DFT results

Calculations on orthorhombic CoAl2 [#63] with PBEsol (remark: without LO-TO splitting) yield an ω_max(Γ) of 464 cm⁻¹.